compound, symmetry, case, functional, remark, surface formation energy [J/m²]
FeCaO₂Cl(10-1) surface, C2/m, terminated by Cl over FeO₂, r²SCAN+U, -, 0.62
Sr2CaSbN, P4/mmm, "(110) surface, ending in half a plane of Sr over CaSbN", r²SCAN+rVV10, "The ionisation energy lies outside the usual range, so it may be wrong", 0.98